Calculated properties

Crystal & Symmetry & System & Method & Sr Bader charge q (ground state) [e] \\
\hline
HfZrO4 & Pc & Sr on Hf's site next to Y on Hf's site, polar orthorhombic phase, Hf and Zr in alternate (001) planes, charge -1, atom: Sr with 8 O at 2.33 to 3.00 Å, part of the defect & r2SCAN meta-GGA & 1.60 \\
monoclinic hafnium oxide & P2$_{1}$/c & Li-Sr pair (Li$_\text{i}$–Sr$_\text{Hf}$), charge -1, atom: Sr with 7 O at 2.28 to 2.51 Å, part of the defect & r2SCAN meta-GGA & 1.58 \\